With r2SCAN ΔSCF on r2SCAN+rVV10 geometries, we obtain for a C atom (bonded to H, N and 2 C; C-N 1.48 Å, C-C 1.52 to 1.53 Å) of intact adsorbed SiH3(NiPr2) on adsorbate-free Ru (0001) facet (coverage 0.99 per nm²) (remark: not checked against measurements; at best metastable, as a reacted form is lower) a core-level C 1s binding-energy shift (relative to C bonded to H, N and 2 C in gaseous SiH3(NiPr2), after adding the adsorbate-free surface's work function) of -0.95 eV, an initial-state part of the C 1s shift (relative to C bonded to H, N and 2 C in gaseous SiH3(NiPr2), after adding the adsorbate-free surface's work function) of 1.25 eV and a final-state (screening) part of the C 1s shift (relative to C bonded to H, N and 2 C in gaseous SiH3(NiPr2), after adding the adsorbate-free surface's work function) of -2.20 eV. Calculations on a C atom (bonded to 3 H and N; one of 5 alike) of intact adsorbed HfCp(NMe2)3 on HfO2(-111) (monoclinic, clean surface) (coverage 0.76 per nm²) with r2SCAN ΔSCF on r2SCAN+rVV10 geometries (remark: not checked against measurements) yield a core-level C 1s binding-energy shift (relative to C bonded to 3 H and N in gaseous HfCp(NMe2)3) of -0.53 eV, an initial-state part of the C 1s shift (relative to C bonded to 3 H and N in gaseous HfCp(NMe2)3) of 0.74 eV and a final-state (screening) part of the C 1s shift (relative to C bonded to 3 H and N in gaseous HfCp(NMe2)3) of -1.27 eV.